First-principles data

the reaction SiHOC(CH3)(CHC(CH3)(O))* → SiOC(CH3)(CHC(CH3)(O))* + H* on Ni/Si-terminated NiSi(010) (axes b < a < c) was studied in optB88-vdW//rev-vdW-DF2 (remark: the same calculation in rev-vdW-DF2 missed its lab check), where its transition-state energy relative to the adsorbed reactant equals 0.44 eV. Within optB88-vdW//rev-vdW-DF2, SiOC(CH3)(CHC(CH3)(O))_ad → acac_ad + Si_ad on iridium (111) (acac: acetylacetonate) (remark: the same calculation in rev-vdW-DF2 missed its lab check) is found to have a transition-state energy relative to the adsorbed reactant of 0.60 eV. Within RPBE//rev-vdW-DF2, the reaction CHCNCH* → CHNCC* + H* on Al/Co-terminated CoAl(110) is found to have a transition-state energy relative to the adsorbed reactant of 1.12 eV. the H-transfer step from adsorbed N2H4 to the W(110) surface, N2H4* → NH2NH* + H* was studied in RPBE//rev-vdW-DF2, where its transition-state energy relative to the adsorbed reactant equals 0.62 eV and its transition-state energy relative to the gas-phase reactant equals -0.41 eV.